DFT results

Calculations on Fe₂InO (space group I4₁/amd) with BEEF-vdW (remark: not the ground state) yield a N(E) within ~0.2 eV of EF of 0.849 states/eV per atom and a maximum atom-resolved spin moment of 2.504 Bohr magnetons.
Calculations on V3Co (space group P63/mmc) with DFT (LDA) yield a calculated band gap of 0.00 eV.
With SevenNet-l3i5 (machine-learned potential), we obtain for Cs₂YScO₄ (space group P3̄m1) a frequency of the lowest Γ-point optical mode (negative values denote imaginary frequencies) of -97.26 cm-1.
Calculations on Mn₆CAs₂ (space group P3̄1m) (under 10 GPa pressure) with DFT (LDA) (remark: doubtful) yield a magnetic moment per atom of 0.00 μB per atom.
Calculations on montroydite (HgO) (space group Pnma) (under uniaxial strain of -0.8% in the [010] direction) with r2SCAN+D3(BJ) (remark: doubtful) yield a hole effective mass (harmonic mean over directions) of 1.244 m0.
With DFT-PBEsol, we obtain for NaBa2Sr2B3N6 (space group Fmmm) a calculated minimum direct band gap of 2.631 eV.
Calculations on Zr₃As (space group I4̄) with DFT-PBEsol yield an atomic volume of 20.2 Å³ per atom.
Calculations on CaTiO₃ (space group P4/mbm) with TASK yield a hole effective mass (harmonic mean over directions) of 1.167 m0 and a median photon energy hν for optical transitions of 7.004 eV.